First-principles data

Compound  Space group  System  Theory  Remark  Result
Al₅InAs₅Sb  Cm, #8  Vac_{Al}⁰ (site 4 of 5), 36-atom supercell  TASK  doubtful  total spin moment m_s of the cell 0.498 μB; largest on-site spin moment 0.102 μB
MoMg₃O₆  R3̄, #148  Hᵢ⁰, 40-atom supercell  r2SCAN+rVV10  -  total spin moment m_s of the cell 1 μB
MgK₂C₂O₆  R3̄m, #166  Na_{Mg}, 1 of 4 replaced  MS-PBEl  doubtful: the moment doesn't fit the electron count, so bands are partly filled on this k-mesh  total spin moment m_s of the cell 0.777 μB; largest on-site spin moment 0.035 μB
Na₂BSO₄F₃  P1̄, #2  N_{O} (site 2 of 4), 12.5% N substitution  r²SCAN  -  total spin moment m_s of the cell 1 μB; largest on-site spin moment 0.522 μB
GaF₃  Cmcm, #63  Vac_{F}⁰ (site 4 of 4), 24-atom supercell  r2SCAN+D4  -  total spin moment m_s of the cell 1 μB; largest on-site spin moment 0.155 μB
double perovskite MoCaSr₂O₆  -  K_{Sr}, 1 of 8 replaced  r2SCAN+D3(BJ)-ATM  -  total spin moment m_s of the cell 1 μB; largest on-site spin moment 0.586 μB
ZnMgSSe  Cm, #8  P_{Se} (next to 4 Zn), 11.1% P substitution  LAK  doubtful  total spin moment m_s of the cell 1 μB
Ba₃GeO₅  P4̄3m, #215  Na_{Ba}, 1 of 12 replaced  r2SCAN+D3(BJ)  -  total spin moment m_s of the cell 1 μB; largest on-site spin moment 0.307 μB
ilmenite-type TiZnO₃  -  Re_{Zn}, 1 of 8 replaced  optB88-vdW  -  total spin moment m_s of the cell 0.998 μB; largest on-site spin moment 1.048 μB
Ga2Se2Te  Cc  neutral Te-on-Ga antisite (next to 3 Se and 1 Te), 40-atom cell  GGA-PBEsol  -  total spin moment m_s of the cell 1 μB; largest on-site spin moment 0.226 μB
CaGeP₂O₈  C2/c, #15  Pᵢ⁰, 48-atom supercell  DFT-LDA  doubtful: the run may have ended in a false, metastable or unconverged electronic or spin state  total spin moment m_s of the cell 0.000 μB; largest on-site spin moment 0.000 μB
Ta₃CrTi₂C₆  P1̄, #2  N_{C} (next to 2 Cr, 3 Ta and 1 Ti), 1 of 12 replaced  HISS  -  total spin moment m_s of the cell 4.882 μB; largest on-site spin moment 2.491 μB
Ba2InGaO5  Ima2  Zn substituting for Ga, 1 in 4  GGA-PBEsol  doubtful: the moment doesn't fit the electron count, so bands are partly filled on this k-mesh  total spin moment m_s of the cell 0.778 μB; largest on-site spin moment 0.130 μB
Ga₇Te₁₀  R32, #155  Zr_{Ga} (site 1 of 3), 1 of 14 replaced  TASK  -  total spin moment m_s of the cell 1 μB; largest on-site spin moment 0.637 μB
Nb₃ZrO₆  R3̄, #148  Ti_{Nb}, 1 of 12 replaced  r2SCAN+D3(BJ)-ATM  -  total spin moment m_s of the cell 1 μB; largest on-site spin moment 0.272 μB
fergusonite LuNbO4  C2/c  Pt substituting for Lu, 1 in 4  r²SCAN  -  total spin moment m_s of the cell 1 μB; largest on-site spin moment 0.559 μB